DFT results

- hydrogenated amorphous silicon-carbon alloy (a-SiC:H) with 42 at.% H (model composition Si40C44H60), reaction Si-CH3 + H2S → Si-SH + CH4 of one molecule with one Si-CH3 bond, at one Si–C bond, 1.87 Å long, picked to give a low transition state, the attacked Si bound to 1 H and 3 C and the leaving C bound to 3 H and 1 Si at 107°, 112° and 114° to the bond: PBE0-D3(BJ) on r2SCAN+rVV10 geometries (remark: the glass is a bond-switching model) calculated gap of the cell at Γ (before the molecule comes) 4.32 eV, calculated gap of the cell at Γ (with the molecule beside it, before it reacts) 4.35 eV, calculated gap of the cell at Γ (at the transition state) 3.63 eV, calculated gap of the cell at Γ (in the product) 4.30 eV
- non-crystalline TiSi2O6, reaction Ti-O + NH3 → Ti-NH2 + H-O of one molecule with one Ti-O bond, at a representative 1.79 Å Ti–O bond, with the attacked Ti coordinated by 4 O, and the leaving O by 1 Si and 1 Ti at 129° to that bond: r2SCAN+rVV10 (remark: a learned potential made the glass; the attacked bond doesn't fully break) calculated gap of the cell at Γ (at the transition state) 3.01 eV, calculated gap of the cell at Γ (in the product) 3.59 eV
- non-crystalline La2Si2O7, reaction La-O + H2S → La-SH + H-O of one molecule with one La-O bond, one site picked for a low TS, d(La–O) = 2.41 Å, CN(attacked La) = 7 O, CN(leaving O) = 1 Si + 2 La, angles to the bond at O = 97°, 121°: PBE0-D3(BJ) on r2SCAN+rVV10 geometries (remark: a learned potential made the glass; the attacked bond doesn't fully break) calculated gap of the cell at Γ (at the transition state) 6.66 eV, calculated gap of the cell at Γ (in the product) 6.23 eV
- amorphous InGaZnO4, reaction In-O + HF → In-F + H-O of one molecule with one In-O bond, at one 2.1 Å bond picked for a low product, with the attacked In bonded to 5 O, and the leaving O to 2 In and 2 Zn at angles of 101°, 119° and 128° to the bond: PBE0-D3(BJ) on r2SCAN+rVV10 geometries (remark: a learned potential made the glass; the molecule falls apart with no barrier; the attacked bond doesn't fully break) calculated gap of the cell at Γ (in the product) 3.33 eV
- amorphous SiBCN with 8 at.% H (Si28B24N54C8H10 model), reaction B-N + CH3OH → B-OCH3 + H-N of one molecule with one B-N bond, at one representative 1.51 Å bond, attacked B coordinated to 2 N and 1 C, leaving N coordinated to 1 B and 2 Si at 124° and 140° to that bond: r2SCAN+rVV10 (remark: the glass is a bond-switching model; this glass's gap and easiest reactions may be those of defects; the attacked bond doesn't fully break) calculated gap of the cell at Γ (at the transition state) 2.26 eV, calculated gap of the cell at Γ (in the product) 2.28 eV